[HISS] AcLaS4, (010) film, about 8 Å thick (on the ordered crystal's own axes), with Sc for the outermost Ac: ionization potential = 5.60 eV
[DFT-LDA] CdHg4Te5 (I-4m2), (100) surface, 9.2 Å film: ionization potential = 5.15 eV